First-principles data

crystal	space group	system	functional	remark	result	experiment
BiTe	R-3m	(0001) surface	r2SCAN meta-GGA	-	work function 5.30 eV	-
Ta₁₄InGa₃SnC₁₀	P3m1, No. 156	-	r2SCAN meta-GGA	-	magnetization M 0.00 μ_B/atom	-
K₂SrSnO₄	I-4, No. 82	-	HSE06 hybrid DFT	-	calculated direct band gap 4.17 eV; ρ 3.46 g/cm^3; E_hull (compound itself excluded from the hull) 51 meV/atom	-
TcPt₄	R-3m, No. 166	nonmagnetic calculation	r2SCAN meta-GGA	-	mean atomic volume 15.1 Å3/atom	-
Ti₂W	I4/mmm, No. 139	-	r2SCAN meta-GGA	-	bulk elastic modulus 148 GPa	-
Be2SiC2	P42/nmc	interstitial H	a hydrogen-like model (on r2SCAN+rVV10's band mass)	a hydrogen-like estimate	EC − ED 0.02 eV; ionisation energy of the defect's deepest level with respect to the closer band edge 0.02 eV	-
LiReO₄	Cmcm, No. 63	-	HSE06 hybrid DFT	-	calculated direct band gap 5.54 eV	-
Ni4Ge3Si	P21/m	-	r2SCAN+rVV10	-	ρ 7.78 g/cm^3; E_hull (compound itself excluded from the hull) 17 meV/atom; cohesive energy of the solid 4.91 eV atom⁻¹; total density of states (TDOS) at EF 0.27 per eV per atom	-
Lu₄CoIr₃	Im-3m, No. 229	-	r2SCAN meta-GGA	-	magnetization M 0.00 μ_B/atom	-
SrCaBe(SO₄)F₄	I-4m2, No. 119	-	r2SCAN+rVV10	-	mean atomic volume 12.9 Å3/atom	-
La₂Te₂S	Cmc2₁, No. 36	-	r2SCANh	-	magnetization M 0.00 μ_B/atom	-
Hf₉Si₈N₁₆	P-62m, No. 189	-	r2SCAN meta-GGA	-	mean atomic volume 12.5 Å3/atom	-
Li₃Ba₃Sm₂ScO₉	C222₁, No. 20	-	r2SCAN+rVV10	-	G-modulus 49 GPa; E 127 GPa	-
Cu₂Se	C2/c, No. 15	-	r2SCAN meta-GGA	-	magnetization M 0.00 μ_B/atom	-
Sn	I4/mmm, No. 139	-	r2SCAN+rVV10	-	ρ 6.50 g/cm^3; E_hull (compound itself excluded from the hull) 120 meV/atom; cohesive energy of the solid 3.35 eV atom⁻¹; total density of states (TDOS) at EF 0.48 per eV per atom	Sn (I41/amd): cohesive energy = 3.13 eV per atom; Sn (white tin, I41/amd): density = 7.29 g/cm³ (288 K)
Zn₂SbN₃	Cc, No. 9	(001) surface plane	r2SCAN+rVV10	may be polar	γ_surf 1.66 J/m²	-